DFT results

DD-PBE0 on HSE06 geometries gives a defect pair of Al-site Zr and the Al vacancy in wurtzite AlN (charge +1, spin 3/2, about Cs symmetry) (remark: the ground state is unsure) a summed spin population Σρ(Al) of 0.03 electrons, a summed spin population Σρ(N) of 2.98 electrons and a summed spin population Σρ(Zr) of -0.01 electrons.
DD-PBE0 on HSE06 geometries gives N on O's site next to a vacancy of O in θ-Al2O3 [C2/m] (charge 0, spin 1/2, on the O site with 3 Al at a mean 1.83 Å and the O site with 4 Al at a mean 1.93 Å, about Cs symmetry) (remark: this charge is never the stable one) a summed spin population Σρ(Al) of 0.69 electrons, a summed spin population Σρ(N) of 0.04 electrons and a summed spin population Σρ(O) of 0.27 electrons.